Simulation summary

transition-state theory on HSE06-D3(BJ)//r2SCAN+rVV10 run on amorphous Si3N4 with 4.3 NH2 and 4.3 NH per 100 Å² of surface, tris(acetylacetonato)iridium adsorbed, 2.33 nm² periodic slab, gas held at 10 Pa (remark: not checked against measurements; one patch of a glass that a learned potential made; the slab has a lower form) finished: log10 of the equilibrium site occupancy (fraction of sites) by the intact molecule at 250 °C, neglecting reactions = -4.4
transition-state theory on optB88-vdW//r2SCAN+rVV10 run on disordered RuO2 layer on Ru(0001), with 3.8 OH per nm² (a model of ruthenium's native oxide), bis(ethylcyclopentadienyl)ruthenium adsorbed on a full inhibitor layer of pyridine (bound by pyridine → pyridine*; 1.9 per nm²), 1.57 nm² periodic slab, gas held at 10 Pa (remark: not checked against measurements; its electronic state is in doubt; one patch of a glass that a learned potential made; the reference layer relaxed to a lower form; with estimated vibrations) finished: log10 of the equilibrium site occupancy (fraction of sites) by the intact molecule at 250 °C, neglecting reactions = -1.8
transition-state theory on rev-vdW-DF2//r2SCAN+rVV10 run on bare cubic TaN(100), distorted, 3-hexyne adsorbed, 1.54 nm² periodic slab, gas held at 10 Pa (remark: not checked against measurements; a structure isn't fully relaxed; its electronic state is in doubt; the ideal slab's distortion is peculiar to this cell) finished: log10 of the equilibrium site occupancy (fraction of sites) by the intact molecule at 250 °C, neglecting reactions = 0.0
transition-state theory on r2SCAN+rVV10 run on amorphous HfO2 with 6.7 OH per 100 Å² of surface, tetrakis(dimethylamido)hafnium adsorbed on a full inhibitor layer of FC6H4NH2 (bound by FC6H4NH2 + OH* → C6H5NF* + H2O; 3.3 per nm²), less one molecule per cell,, 1.19 nm² periodic slab, gas held at 10 Pa (remark: not checked against measurements; one patch of a glass that a learned potential made; with estimated vibrations) finished: log10 of the equilibrium site occupancy (fraction of sites) by the intact molecule at 250 °C, neglecting reactions = -4.6
transition-state theory on optB88-vdW//r2SCAN+rVV10 run on Cu(100) with 0.5 ML Cl in fourfold hollows, c(2×2), RuO4 adsorbed, 1.01 nm² periodic slab, gas held at 10 Pa (remark: not checked against measurements) finished: log10 of the equilibrium site occupancy (fraction of sites) by the intact molecule at 250 °C, neglecting reactions = -8.1
transition-state theory on optB88-vdW//r2SCAN+rVV10 run on amorphous SiO2 with 4.1 OH per nm², bis(1-dimethylamino-2-propoxo)nickel adsorbed, 1.45 nm² cell, gas at 10 Pa (remark: not checked against measurements; one patch of a glass that a learned potential made; the slab has a lower form) finished: log10 of the equilibrium site occupancy (fraction of sites) by the intact molecule at 250 °C, neglecting reactions = 0.0
transition-state theory on rev-vdW-DF2//r2SCAN+rVV10 run on bare (111) face of iridium, MoCl5 adsorbed on a full inhibitor layer of (dimethylamino)trimethylsilane (bound by SiMe3(NMe2) → SiC5H14N* + ½ H2; 1.9 per nm²), less one molecule per cell,, 1.59 nm² periodic slab, gas held at 10 Pa (remark: not checked against measurements; with estimated vibrations) finished: log10 of the equilibrium site occupancy (fraction of sites) by the intact molecule at 400 °C, neglecting reactions = 0.0
transition-state theory on optB88-vdW//r2SCAN+rVV10 run on Si(100)-(2×1), with one H on each dimer atom, carrying the product of MoOCl4 → MoOCl3* + Cl* (opening one of the surface's Si-Si bonds), H2 adsorbed, 1.18 nm² periodic slab, gas held at 10 Pa (remark: not checked against measurements; the precursor's own reaction is doubtful) finished: log10 of the equilibrium site occupancy (fraction of sites) by the intact molecule at 250 °C, neglecting reactions = -7.6
transition-state theory on r2SCAN+rVV10 run on bare (0001) face of cobalt, dicobalt hexacarbonyl tert-butylacetylene adsorbed, 1.47 nm² periodic slab, gas held at 10 Pa finished: log10 of the equilibrium site occupancy (fraction of sites) by the intact molecule at 250 °C, neglecting reactions = 0.0
transition-state theory on r2SCAN+rVV10 run on bare Ru(0001), H2O adsorbed on a full inhibitor layer of methanesulfonic acid (bound by MeSO3H → CH3SO3* + ½ H2; 5.7 per nm²), 1.57 nm² cell, gas at 10 Pa (remark: this method missed its lab check on layers' densities and losses; the reference surface relaxed to a lower form) finished: log10 of the equilibrium site occupancy (fraction of sites) by the intact molecule at 250 °C, neglecting reactions = -6.0
transition-state theory on optB88-vdW//r2SCAN+rVV10 run on GaN(0001) surface terminated by OH on three quarters of the top Ga and by H2O on the remaining quarter, tricarbonyl(trimethylenemethane)ruthenium adsorbed, 1.05 nm² periodic slab, gas held at 10 Pa (remark: not checked against measurements; the polar slab has an unscreened field; the slab has a lower form) finished: log10 of the equilibrium site occupancy (fraction of sites) by the intact molecule at 250 °C, neglecting reactions = -8.0
transition-state theory on rev-vdW-DF2//r2SCAN+rVV10 run on bare TiN(100), tricarbonyl(trimethylenemethane)ruthenium adsorbed on a full inhibitor layer of diethyl sulfide (bound by Et2S → C2H5S* + C2H5*; 2.2 per nm²), 1.78 nm² cell, gas at 10 Pa (remark: not checked against measurements; its electronic state is in doubt; with estimated vibrations) finished: log10 of the equilibrium site occupancy (fraction of sites) by the intact molecule at 250 °C, neglecting reactions = -7.5